free pair of neutral titanium and gold atoms, lowest state found, referenced to the free atoms / scalar-relativistic PBE0 (remark: not checked against measurements) / interaction energy (0.7 Å apart) 717.4 eV / interaction energy (0.8 Å apart) 417.2 eV / interaction energy (0.9 Å apart) 251.2 eV / interaction energy (1 Å apart) 155.3 eV / interaction energy (1.1 Å apart) 97.37 eV / interaction energy (1.2 Å apart) 61.53 eV
free pair of neutral copper and strontium atoms, lowest state found, referenced to the free atoms / scalar-relativistic Hartree-Fock (remark: not checked against measurements) / interaction energy (1.2 Å apart) 48.90 eV / interaction energy (1.3 Å apart) 32.51 eV / interaction energy (1.4 Å apart) 21.98 eV / interaction energy (1.5 Å apart) 15.20 eV / interaction energy (1.6 Å apart) 10.81 eV / interaction energy (1.8 Å apart) 5.861 eV
an isolated pair of neutral Kr and Tc atoms, lowest electronic state found, relative to the separate atoms / scalar-relativistic CCSD(T) (remark: not checked against measurements; less sure, as one determinant describes the pair poorly) / interaction energy (2 Å apart) 4.102 eV
free pair of neutral rubidium and gold atoms, lowest state found, referenced to the free atoms / scalar-relativistic Hartree-Fock (remark: not checked against measurements) / interaction energy (0.8 Å apart) 651.9 eV / interaction energy (0.9 Å apart) 400.7 eV / interaction energy (1 Å apart) 249.8 eV / interaction energy (1.1 Å apart) 158.8 eV / interaction energy (1.2 Å apart) 103.0 eV / interaction energy (1.3 Å apart) 67.82 eV
free pair of neutral oxygen and lead atoms, lowest state found, referenced to the free atoms / scalar-relativistic MP2 (remark: not checked against measurements) / interaction energy (0.8 Å apart) 205.1 eV
an isolated pair of neutral Br and Sr atoms, lowest electronic state found, relative to the separate atoms / scalar-relativistic Hartree-Fock (remark: not checked against measurements) / interaction energy (0.3 Å apart) 8484.5 eV / interaction energy (0.35 Å apart) 5747.7 eV / interaction energy (0.4 Å apart) 3976.6 eV / interaction energy (0.45 Å apart) 2862.0 eV / interaction energy (0.5 Å apart) 2138.5 eV / interaction energy (0.6 Å apart) 1157.0 eV
free pair of neutral helium and mercury atoms, lowest state found, referenced to the free atoms / scalar-relativistic PBE0 (remark: not checked against measurements) / interaction energy (0.1 Å apart) 9735.3 eV / interaction energy (0.125 Å apart) 6629.8 eV / interaction energy (0.15 Å apart) 4715.0 eV / interaction energy (0.2 Å apart) 2616.2 eV / interaction energy (0.25 Å apart) 1610.1 eV / interaction energy (0.3 Å apart) 1065.9 eV
free pair of neutral arsenic and cadmium atoms, lowest state found, referenced to the free atoms / scalar-relativistic CCSD(T) (remark: not checked against measurements) / interaction energy (0.8 Å apart) 468.1 eV / interaction energy (0.9 Å apart) 291.0 eV / interaction energy (1 Å apart) 179.5 eV / interaction energy (1.1 Å apart) 112.0 eV / interaction energy (1.2 Å apart) 70.85 eV / interaction energy (1.3 Å apart) 45.56 eV
an isolated pair of neutral Pd and Ta atoms, lowest electronic state found, relative to the separate atoms / scalar-relativistic PBE0 (remark: not checked against measurements; lacks spin-orbit coupling, which matters here) / interaction energy (1.1 Å apart) 140.3 eV / interaction energy (1.2 Å apart) 85.86 eV / interaction energy (1.3 Å apart) 51.92 eV / interaction energy (1.4 Å apart) 30.74 eV / interaction energy (1.5 Å apart) 17.54 eV / interaction energy (1.6 Å apart) 9.345 eV
free pair of neutral germanium and mercury atoms, lowest state found, referenced to the free atoms / scalar-relativistic PBE0 (remark: not checked against measurements) / interaction energy (0.8 Å apart) 545.8 eV / interaction energy (0.9 Å apart) 339.8 eV / interaction energy (1 Å apart) 214.3 eV / interaction energy (1.1 Å apart) 134.6 eV / interaction energy (1.2 Å apart) 84.97 eV / interaction energy (1.3 Å apart) 54.05 eV
an isolated pair of neutral Mg and Ti atoms, lowest electronic state found, relative to the separate atoms / scalar-relativistic r²SCAN (remark: not checked against measurements; r2SCAN's free Ti atom has a configuration that isn't the lowest in CCSD(T)) / interaction energy (0.8 Å apart) 147.3 eV / interaction energy (0.9 Å apart) 101.6 eV / interaction energy (1 Å apart) 67.75 eV / interaction energy (1.1 Å apart) 44.47 eV / interaction energy (1.2 Å apart) 29.41 eV / interaction energy (1.3 Å apart) 19.87 eV
an isolated pair of neutral B and Te atoms, lowest electronic state found, relative to the separate atoms / scalar-relativistic LDA (remark: not checked against measurements) / interaction energy (0.45 Å apart) 768.2 eV / interaction energy (0.5 Å apart) 577.5 eV / interaction energy (0.6 Å apart) 332.7 eV / interaction energy (0.7 Å apart) 198.2 eV / interaction energy (0.8 Å apart) 122.7 eV / interaction energy (0.9 Å apart) 78.43 eV